First-principles data

According to AM05, Be4FeSi (F-43m) has a hole mass (harmonic mean over directions) of 1.588 m_e, a shear modulus (Hill average) of 170.7 GPa, a Young's modulus (Hill average) of 390.8 GPa, an elastic constant C11 of 440.6 GPa and an elastic constant C12 of 54.61 GPa.